Compound  Space group  System  Method  Lattice contribution to the thermal conductivity along a within one grain of size 100 nm [W m⁻¹ K⁻¹]  Lattice contribution to the thermal conductivity along b within one grain of size 100 nm [W m⁻¹ K⁻¹]  Grain-interior phonon thermal conductivity parallel to c at 100 nm grain size [W m⁻¹ K⁻¹]
β-zirconium nitride bromide  -  T/K = 600  r²SCAN+rVV10  6.9  6.9  0.49
Sr3AlSb3  Cmce  at 300 K  r²SCAN+rVV10  0.93  1.1  1.2
monoclinic lanthanum oxyorthosilicate  -  T/K = 300  r²SCAN  1.9  1.5  1.3
CaZnZr2N4  Cmcm  at 300 K  r²SCAN  3.5  2.0  2.0
Pr2SiO4(CN2)  P-1  T/K = 300  r²SCAN  2.2  2.2  1.8
BaSbF7  P-1  T/K = 300  r²SCAN  0.91  0.55  0.59
Cu4SiP8  I41/a  T/K = 300  r²SCAN  0.75  0.75  0.98
ordered Mg0.5Zn0.5TiO3  R3  T/K = 600  r²SCAN  3.0  3.0  2.5
RbGdO2  R-3m  T/K = 300  r²SCAN  6.6  6.6  2.7
SrMn4O8  C2/m  T/K = 300  r²SCAN+U  6.6  15  4.4
Y2OS2  P21/c  T/K = 600  r²SCAN  1.6  2.0  1.7
CaMo2O4  Pmmn  T/K = 300  r²SCAN+U  6.7  3.7  9.8
SnSiO3  P2/c  at 600 K  r²SCAN  0.85  0.93  0.92
Sr2GaGeN  P21/m  T/K = 300  r²SCAN  2.3  4.1  1.6
MgInAlS4  I-4  T/K = 300  r²SCAN  3.3  3.3  4.3
scheelite-type lutetium orthovanadate  -  T/K = 300  r²SCAN  4.5  4.5  3.8